Simulation summary

We ran DFT (r2SCAN) on LaAuSn2 (Immm) and found that its reflectivity (450 nm) is 55 %, its reflectivity (550 nm) is 52 %, its reflectivity (633 nm) is 53 % and its reflectivity (650 nm) is 53 %. We ran r2SCAN+U on Ba4CrNb3O12 (barium chromium niobium oxide) (Im-3m, cubic) and found that its reflectivity (450 nm) is 15 %, its reflectivity (550 nm) is 10 %, its reflectivity (633 nm) is 7 % and its reflectivity (650 nm) is 6 %. When intermetallic Y2MgAl (Fm-3m, cubic) is calculated with DFT (r2SCAN), the reflectivity (450 nm) is 56 %, the reflectivity (550 nm) is 56 %, the reflectivity (633 nm) is 57 % and the reflectivity (650 nm) is 56 %. We ran DFT (r2SCAN) on Zn3InGa2 (C2/m) and found that its reflectivity (450 nm) is 84 %, its reflectivity (550 nm) is 83 %, its reflectivity (633 nm) is 82 % and its reflectivity (650 nm) is 82 %. When intermetallic YCu12 (I4/mmm, tetragonal) is calculated with DFT (r2SCAN), the reflectivity (450 nm) is 57 %, the reflectivity (550 nm) is 60 %, the reflectivity (633 nm) is 68 % and the reflectivity (650 nm) is 71 %. We ran r2SCAN+rVV10 on La4SbTe3 (Cmmm, orthorhombic) and found that its reflectivity (450 nm) is 26 %, its reflectivity (550 nm) is 21 %, its reflectivity (633 nm) is 21 % and its reflectivity (650 nm) is 20 %. When Sn3AsTeS (P2_1/m, monoclinic) is calculated with r2SCAN+rVV10, the reflectivity (450 nm) is 50 %, the reflectivity (550 nm) is 51 %, the reflectivity (633 nm) is 52 % and the reflectivity (650 nm) is 52 %. We ran DFT (r2SCAN) on intermetallic Y2PdPt9 (P4/mmm, tetragonal) and found that its reflectivity (450 nm) is 57 %, its reflectivity (550 nm) is 57 %, its reflectivity (633 nm) is 54 % and its reflectivity (650 nm) is 54 %. When intermetallic UCuGa (P6_3/mmc, hexagonal) is calculated with DFT (r2SCAN), the reflectivity (450 nm) is 55 %, the reflectivity (550 nm) is 55 %, the reflectivity (633 nm) is 54 % and the reflectivity (650 nm) is 55 %. We ran DFT (r2SCAN) on intermetallic LaPt2Zn4 (P4_2/mnm, tetragonal) and found that its reflectivity (450 nm) is 50 %, its reflectivity (550 nm) is 53 %, its reflectivity (633 nm) is 62 % and its reflectivity (650 nm) is 62 %. When Y3Mg3RhCu2 (P-62m) is calculated with DFT (r2SCAN), the reflectivity (450 nm) is 49 %, the reflectivity (550 nm) is 57 %, the reflectivity (633 nm) is 63 % and the reflectivity (650 nm) is 62 %. When intermetallic Sr2Pd2In (Immm, orthorhombic) is calculated with DFT (r2SCAN), the reflectivity (450 nm) is 42 %, the reflectivity (550 nm) is 53 %, the reflectivity (633 nm) is 57 % and the reflectivity (650 nm) is 58 %.